Simulation summary

compound & symmetry & method & result \\
\hline
Ba$_{2}$TiSiO$_{6}$ & Cm & HSE06 & calculated least direct gap 5.43 eV \\
Rb$_{2}$TlSn$_{3}$F$_{9}$ & Amm2 & r2SCAN & energy of formation -2.51 eV/atom \\